Computed values

Formula & Case & Functional & Bond order (Wiberg) of the Ge–Si linkage to the departing fragment & net atomic charge of the germanium centre from intrinsic atomic orbitals [e] & net atomic charge of the leaving Si from IAO population analysis [e] \\
\hline
Int-1 of aqueous hydrolysis of Ge–Si in the SiGe model cluster GeH(OH)$_{2}$–SiH$_{3}$, with NH$_{3}$ as helper & 3 further explicit waters, etchant at 1 mol/L, associative path; at this point: adduct & ωB97M-V/SMD//B3LYP-D4 & 0.93 & 1.00 & 0.37 \\
the intermediate in the aqueous oxidation of the Ge-Si bond of GeH2F-SiH3 (a cluster model of SiGe) by peracetic acid & 3 further explicit waters, etchant at 1 mol/L, multistep oxidation; at this point: with the bond whole & ωB97M-V/SMD//B3LYP-D4 & 0.88 & 0.60 & 0.60 \\